Simulation summary

## LiMoO$_{2}$ (F$\bar{4}$3m)
AMSET without the carriers' screening of phonons (r2SCAN's bands fitted to HSE06's, with spin-orbit coupling) results
relative contribution of polar optical phonons to electron scattering in the pure crystal at 900 K: 95 %
thermoelectric power factor (PF) anisotropy ratio, best/worst axis, with electron doping optimised for the best axis (AMSET, T = 900 K): 1.0
n-type PF_max at 900 K (AMSET, best axis): 6.4 μW/(cm K²)
n-type electrical conductivity from AMSET at a carrier density of 10¹⁹ cm⁻³ and T = 900 K: 1 S/cm
electron mobility at n = 10¹⁹ cm⁻³ and 900 K (AMSET): 1 cm²/(V s)

## BiCdTeI$_{3}$ (P3m1), temperature: 900, bands: hse06, carriers: electrons, doping: 19
AMSET without the carriers' screening of phonons (r2SCAN's bands fitted to HSE06's, with spin-orbit coupling) results
relative contribution of polar optical phonons to electron scattering in the pure crystal at 900 K: 89 %
polar optical phonon scattering rate of electrons in the pure crystal at 900 K: 373.7 per ps
thermoelectric power from AMSET for 10¹⁹ electrons/cm³ at 900 K: -326 μV K⁻¹

## rock salt scandium nitride (Fm$\bar{3}$m)
AMSET without the carriers' screening of phonons (r2SCAN's bands fitted to HSE06's, with spin-orbit coupling) results
relative contribution of polar optical phonons to electron scattering in the pure crystal at 900 K: 98 %
thermoelectric power factor (PF) anisotropy ratio, best/worst axis, with electron doping optimised for the best axis (AMSET, T = 900 K): 1.0
n-type PF_max at 900 K (AMSET, best axis): 24.7 μW/(cm K²)
n-type electrical conductivity from AMSET at a carrier density of 10¹⁹ cm⁻³ and T = 900 K: 72 S/cm
electron mobility at n = 10¹⁹ cm⁻³ and 900 K (AMSET): 45 cm²/(V s)

## NiAs-type magnesium polonide
AMSET without the carriers' screening of phonons (r2SCAN's bands fitted to HSE06's, with spin-orbit coupling) results
relative contribution of polar optical phonons to electron scattering in the pure crystal at 900 K: 97 %
thermoelectric power factor (PF) anisotropy ratio, best/worst axis, with electron doping optimised for the best axis (AMSET, T = 900 K): 1.4
n-type PF_max at 900 K (AMSET, best axis): 19.5 μW/(cm K²)
n-type electrical conductivity from AMSET at a carrier density of 10¹⁹ cm⁻³ and T = 900 K: 146 S/cm
electron mobility at n = 10¹⁹ cm⁻³ and 900 K (AMSET): 45 cm²/(V s)